Simulation summary

URaSi2O8 (Cmcm, orthorhombic) by r²SCAN -> electron density of states mass 26 m_e, effective density of conduction states at 300 K 3.4e+21 per cm³, distance to the next conduction band 0.00 eV, hole mass 8.1 m_e, hole density of states mass 13 m_e, effective density of valence states at 300 K 1.2e+21 per cm³